Simulation summary

1. Sb2Te2Se/PbI2 van der Waals heterostructure: r2SCAN+rVV10 areal binding energy 10.7 meV/Å^2, van der Waals gap 3.75 Å, interface dipole Δ 0.0448 eV
2. Mo0.5W0.5Se2/WSSe van der Waals heterostructure: r2SCAN+rVV10 areal binding energy 17.7 meV/Å^2, van der Waals gap 3.54 Å, interface dipole Δ 0.0361 eV
3. CdBr2 on Mo0.5W0.5S2: r2SCAN+rVV10 areal binding energy 13.0 meV/Å^2, van der Waals gap 3.46 Å, interface dipole Δ -0.0587 eV
4. SnS/Sb2Te3 van der Waals heterostructure: r2SCAN+rVV10 areal binding energy 18.7 meV/Å^2, van der Waals gap 3.37 Å, interface dipole Δ -0.0650 eV
5. Cu2WS4/In2Se3-tet van der Waals heterostructure: r2SCAN+rVV10 areal binding energy 11.5 meV/Å^2, van der Waals gap 3.33 Å, interface dipole Δ 0.0382 eV
6. GaS/arsenene van der Waals heterostructure: r2SCAN+rVV10 areal binding energy 11.5 meV/Å^2, van der Waals gap 3.63 Å, interface dipole Δ -0.0789 eV
7. HfNCl/WTe2 van der Waals heterostructure: r2SCAN+rVV10 areal binding energy 14.6 meV/Å^2, van der Waals gap 3.63 Å, interface dipole Δ -0.105 eV
8. PtTe2/Mo0.75W0.25Se2 van der Waals heterostructure: r2SCAN+rVV10 areal binding energy 15.9 meV/Å^2, van der Waals gap 3.64 Å, interface dipole Δ 0.00523 eV
9. SnSe2 on PbI2: r2SCAN+rVV10 areal binding energy 10.1 meV/Å^2, van der Waals gap 3.58 Å, interface dipole Δ 0.0778 eV
10. Bi2Te3/HfSSe van der Waals heterostructure: r2SCAN+rVV10 areal binding energy 13.7 meV/Å^2, van der Waals gap 3.49 Å, interface dipole Δ -0.0892 eV
11. GeS/BiOI van der Waals heterostructure: r2SCAN+rVV10 areal binding energy 14.3 meV/Å^2, van der Waals gap 3.49 Å, interface dipole Δ 0.0890 eV
12. BiOBr on ZrSe3: r2SCAN+rVV10 areal binding energy 13.1 meV/Å^2, van der Waals gap 3.52 Å, interface dipole Δ -0.0281 eV
13. Mo0.25W0.75S2 on HgI2: r2SCAN+rVV10 areal binding energy 11.5 meV/Å^2, van der Waals gap 3.53 Å, interface dipole Δ 0.00602 eV
14. MgBr2/HfS3 van der Waals heterostructure: r2SCAN+rVV10 areal binding energy 12.2 meV/Å^2, van der Waals gap 3.49 Å, interface dipole Δ -0.0349 eV
15. GaSe on PbI2: r2SCAN+rVV10 areal binding energy 9.81 meV/Å^2, van der Waals gap 3.67 Å, interface dipole Δ 0.0239 eV
16. HfSe3/ZrNCl van der Waals heterostructure: r2SCAN+rVV10 areal binding energy 13.9 meV/Å^2, van der Waals gap 3.44 Å, interface dipole Δ 0.0410 eV
17. InOBr/GaSe van der Waals heterostructure: r2SCAN+rVV10 areal binding energy 10.4 meV/Å^2, van der Waals gap 3.46 Å, interface dipole Δ 0.000404 eV
18. SrFI on WSTe: r2SCAN+rVV10 areal binding energy 12.3 meV/Å^2, van der Waals gap 3.96 Å, interface dipole Δ -0.0442 eV
19. BN/arsenene van der Waals heterostructure: r2SCAN+rVV10 areal binding energy 14.2 meV/Å^2, van der Waals gap 3.57 Å, interface dipole Δ -0.225 eV
20. InOBr/WSe2 van der Waals heterostructure: r2SCAN+rVV10 areal binding energy 12.6 meV/Å^2, van der Waals gap 3.50 Å, interface dipole Δ 0.0184 eV
21. MoS2/GeH van der Waals heterostructure: r2SCAN+rVV10 areal binding energy 10.0 meV/Å^2, van der Waals gap 2.67 Å, interface dipole Δ 0.00944 eV
22. LaOCl/BiITe van der Waals heterostructure: r2SCAN+rVV10 areal binding energy 10.3 meV/Å^2, van der Waals gap 3.52 Å, interface dipole Δ -0.0587 eV
23. BiOCl on WSeS: r2SCAN+rVV10 areal binding energy 14.1 meV/Å^2, van der Waals gap 3.31 Å, interface dipole Δ -0.0549 eV
24. MoSTe on MoTe2: r2SCAN+rVV10 areal binding energy 17.4 meV/Å^2, van der Waals gap 3.94 Å, interface dipole Δ -0.0551 eV